DFT results

With r²SCAN+rVV10, we obtain for the reaction Be (adatom) + Ga (top layer) → Be (top layer) + Ga (adatom) (incorporation of an adatom) on clean GaAs (110) facet (1.35 nm² simulation cell) a Bader charge of Be as an adatom of 1.38 e and a q_Bader(Be, top layer) of 1.58 e.